Computed values

Within r2SCAN meta-GGA, a neutral Mo-on-S antisite (next to 1 Re and 2 Ta) in a sheet of TaMoReS6 (27-atom cell) is found to have a vertical distance between the top and bottom atoms of 3.573 angstrom, an average outward displacement of the defect's nearest neighbors of 0.022 angstrom and a maximum host-atom displacement of 0.106 angstrom.

Neutral V_F (next to 2 Ni) in a sheet of NiBi2F8 (33-atom cell) was studied in r2SCAN meta-GGA, where its vertical distance between the top and bottom atoms equals 3.075 angstrom, its average outward displacement of the defect's nearest neighbors equals 0.054 angstrom and its maximum host-atom displacement equals 0.467 angstrom.

Al_Sn (site 2 of 4) in a sheet of HfSn4SSe9 (12.5% Al) was studied in r2SCAN meta-GGA, where its vertical distance between the top and bottom atoms equals 3.356 angstrom, its mean dopant–neighbour distance over the 6 closest atoms equals 2.580 angstrom and its relative change in area per atom equals -1.749 %.

Within DFT (PBEsol), neutral V_Mn in a sheet of RhMn3Te8 (36-atom cell) is found to have a vertical distance between the top and bottom atoms of 3.510 angstrom, an average outward displacement of the defect's nearest neighbors of -0.015 angstrom and a maximum host-atom displacement of 0.420 angstrom.

A two-dimensional structure of ZrTeHI (space group R3m, #160) (2 layers) was studied in r²SCAN+D3(BJ), where its vertical distance between the top and bottom atoms equals 11.58 angstrom and its avg. interlayer spacing equals 7.551 angstrom.

Within r2SCAN meta-GGA, neutral V_Hf (4-fold site) in a sheet of Hf2S3Te (36-atom cell) is found to have a vertical distance between the top and bottom atoms of 3.657 angstrom, an average outward displacement of the defect's nearest neighbors of 0.175 angstrom and a maximum host-atom displacement of 0.443 angstrom.

Within r2SCAN meta-GGA, a neutral Sn vacancy in a sheet of SnZnTe2 (36-atom cell) is found to have a vertical distance between the top and bottom atoms of 5.023 angstrom, an average outward displacement of the defect's nearest neighbors of -0.001 angstrom and a maximum host-atom displacement of 0.235 angstrom.

Within r2SCAN meta-GGA, Fe_Mo (next to 2 S and 4 Se) in a sheet of NbMo3S4Se4 (11.1% Fe) is found to have a vertical distance between the top and bottom atoms of 3.363 angstrom, a mean dopant–neighbour distance over the 6 closest atoms of 2.372 angstrom and a relative change in area per atom of -1.362 %.

A (010) film of YbF3 (about 10 Å thick, with H for the outermost F) was studied in DFT (PBEsol), where its vertical distance between the top and bottom atoms equals 9.366 angstrom and its minimum distance d_min from a substitution site to any atom in the rest of the slab equals 2.255 angstrom.

Neutral V_O (next to 2 Pt and 1 Sn) in a sheet of SnPtO4 (36-atom cell) was studied in HSE06 hybrid DFT, where its vertical distance between the top and bottom atoms equals 2.021 angstrom, its average outward displacement of the defect's nearest neighbors equals -0.012 angstrom and its maximum host-atom displacement equals 0.147 angstrom.

Neutral V_Nb in a sheet of InNbO3 (30-atom cell) was studied in r2SCAN meta-GGA, where its vertical distance between the top and bottom atoms equals 4.785 angstrom, its average outward displacement of the defect's nearest neighbors equals 0.212 angstrom and its maximum host-atom displacement equals 1.617 angstrom.

As_Se (site 3 of 10) in a sheet of Hf2Sn2PtSe10 (5% As) was studied in r2SCAN meta-GGA, where its vertical distance between the top and bottom atoms equals 3.491 angstrom, its mean dopant–neighbour distance over the 3 closest atoms equals 2.723 angstrom and its relative change in area per atom equals -0.579 %.

Pb_Sb in a sheet of antimony(III) telluride (5.56% Pb) was studied in r2SCAN meta-GGA, where its vertical distance between the top and bottom atoms equals 7.504 angstrom, its mean dopant–neighbour distance over the 6 closest atoms equals 3.217 angstrom and its relative change in area per atom equals -0.003 %.

Within HSE06+D3, a two-dimensional structure of C2N2H5Cl (space group Cmc21, #36) (2 layers) is found to have a vertical distance between the top and bottom atoms of 8.056 angstrom and an avg. interlayer spacing of 5.228 angstrom.

Within HSE06 hybrid DFT, neutral V_Se (3-fold site) in a sheet of Bi2SSe2 (35-atom cell) is found to have a vertical distance between the top and bottom atoms of 6.807 angstrom, an average outward displacement of the defect's nearest neighbors of -0.096 angstrom and a maximum host-atom displacement of 0.162 angstrom.

A two-dimensional structure of Hf3VSe6Te2 (space group Pm, #6) (2 layers) was studied in r²SCAN+D3(BJ), where its vertical distance between the top and bottom atoms equals 10.16 angstrom and its avg. interlayer spacing equals 6.432 angstrom.